DFT results

cleavage of the Si–O bond by HF in water for the Si(OH)F2-OSiH3 cluster model of SiO2, associative attack at 1 molar etchant, with 3 more water molecules included explicitly / ωB97M-V/C-PCM//B3LYP-D4 (remark: this method missed its lab check; the change with temperature is unreliable) / log10 of the Eyring rate per bond in s⁻¹ (80 °C, 1 mol/L of etchant) 5.2
Si-N bond scission by aqueous HF in Si(NH2)3-NH2 (a model cluster for Si3N4), associative attack at 1 molar etchant, with 3 more water molecules included explicitly / DLPNO-CCSD(T)/CBS//B3LYP-D4 plus ωB97M-V/SMD solvation (remark: this method missed its lab check; the change with temperature is unreliable; ωB97M-V's Si-N barriers are far below those from measured etch rates) / log10 of the Eyring rate per bond in s⁻¹ (80 °C, 1 mol/L of etchant) 9.9
the aqueous cleavage of the Nb-O bond of NbO(OH)2-ONbO(OH)2 (a cluster model of Nb2O5) by HF2⁻, 3 further explicit waters, etchant at 1 mol/L, a path on which the metal first binds the new group / LC-ωPBE-D3(BJ)/SMD//B3LYP-D4 (remark: this method missed its lab check; the change with temperature is unreliable; the metal has fewer neighbors than in many solids, so may react far more easily than its film; the metal may hold too few waters; ωB97M-V's barriers on metals are below measured ones; forms with a further bridge, which can be much lower, were left out) / log10 of the Eyring rate per bond in s⁻¹ (80 °C, 1 mol/L of etchant) 6.4
aqueous cleavage of the Si-H bond of Si(SiH3)(PH2)(OH)-H (a cluster model of silicon with phosphorus) by OH⁻, associative attack at 1 molar etchant, with 3 more water molecules included explicitly / LC-ωPBE-D3(BJ)/SMD//B3LYP-D4 (remark: this method missed its lab check; the change with temperature is unreliable) / log10 of the Eyring rate per bond in s⁻¹ (80 °C, 1 mol/L of etchant) 4.3
the aqueous oxidation of the Si-Ge bond of SiH2(GeH3)-GeH3 (a cluster model of SiGe) by H2O2, 3 further explicit waters, etchant at 1 mol/L, multistep oxidation / DLPNO-CCSD(T)/CBS//B3LYP-D4 plus ωB97M-V/SMD solvation (remark: this method missed its lab check; the change with temperature is unreliable; ωB97M-V's barriers for Ge and SiGe are far above those from measured etch rates) / log10 of the Eyring rate per bond in s⁻¹ (80 °C, 1 mol/L of etchant) -8.2
Ge–H bond scission by H2F3⁻(aq) in the GeH(GeH3)2-H cluster model of germanium, direct reaction in 1 M etchant without forming an adduct, 3 extra explicit solvent waters / r2SCAN-D4/SMD//B3LYP-D4 (remark: this method missed its lab check; the change with temperature is unreliable; ωB97M-V's barriers for Ge and SiGe are far above those from measured etch rates) / log10 of the Eyring rate per bond in s⁻¹ (80 °C, 1 mol/L of etchant) -6.7
the aqueous cleavage of the Si-N bond of Si(NH2)3-NHSiH3 (a cluster model of silicon nitride) by H2F3⁻, 3 further explicit waters, etchant at 1 mol/L, associative path / r2SCAN-D4/SMD//B3LYP-D4 (remark: this method missed its lab check; the change with temperature is unreliable; probably overstates the barrier, as another protonated group would leave first; ωB97M-V's Si-N barriers are far below those from measured etch rates) / log10 of the Eyring rate per bond in s⁻¹ (80 °C, 1 mol/L of etchant) 7.8
oxidation of GeH3–SnH3 (GeSn model cluster) at the Ge–Sn bond by CH3COOOH(aq), 3 additional explicit water molecules, 1 M etchant, single-step oxidation / LC-ωPBE-D3(BJ)/SMD//B3LYP-D4 (remark: this method missed its lab check; the change with temperature is unreliable; B3LYP-D4 and ωB97M-V disagree, so the saddle may be misplaced) / log10 of the Eyring rate per bond in s⁻¹ (80 °C, 1 mol/L of etchant) -12.6